Simulation summary

r²SCAN+U run on CrTi2O6 [P42/mnm] finished: computed minimum direct band gap = 0.40 eV
DFT-HSE06 run on B24C3O2 [Cm] finished: computed bandgap = 3.35 eV
r²SCAN+rVV10 run on (11-20) PoTeSe surface [P3m1] finished: surface formation energy = 0.55 J/m^2
DFT-r2SCAN run on Sc2Au4ZnAl [P4/mmm], (102) surface finished: surface formation energy = 1.24 J/m^2
DFT-r2SCAN run on CaBe4CN2 [Amm2] finished: magnetic moment = 0.00 μ_B/atom
DFT-r2SCAN run on Nb2FeCo [Fm-3m] finished: magnetic moment = 0.76 μ_B/atom
GW (G₀W₀@r²SCAN) run on KSiNH4F14 [P1] finished: computed bandgap = 10.83 eV
DFT-r2SCAN run on Ti5MnSb3 [P63/mcm] finished: G = 58 GPa, E = 148 GPa